compound	symmetry	functional	result
monoclinic Mg$_{8}$NiZn$_{2}$	C2/m	DFT (r2SCAN)	permittivity at 633 nm (ε1) -25; permittivity at 633 nm (ε2) 24
Ag3BiTe3	R-3	r²SCAN+rVV10 shifted to the HSE06 gap	calculated onset above band gap 0.14 eV; onset of direct absorption at 10 per μm 1.53 eV; direct absorption at 589 nm 66 per μm; efficiency of an ideal solar cell 0.5 μm thick by direct absorption 29.1 %
SrAuSn	P-6m2	DFT (r2SCAN)	electrons per atom (filled shells, Au 5d) 9.7; band centre from the Fermi level (filled shells, Au 5d) -4.66 eV; electrons per atom (filled shells, Sn 5s) 1.7; band centre from the Fermi level (filled shells, Sn 5s) -7.35 eV; electrons per atom (filled shells, Sn 5p) 3.5; band centre from the Fermi level (filled shells, Sn 5p) -2.20 eV
Mg3NF3	Pm-3m	hybrid DFT (HSE06)	calculated band gap 5.36 eV